DFT results

gas-phase dissociative ionization e⁻ + SiMe2(OSiMe3)2 → (CH3)3SiOSi(CH3)OSi(CH3)3⁺ + CH3 + 2 e⁻, parent molecule: octamethyltrisiloxane / r²SCAN-D4//ωB97X-D3(BJ) (remark: not checked against measurements) / 0 K thermochemical limit for the reaction 9.35 eV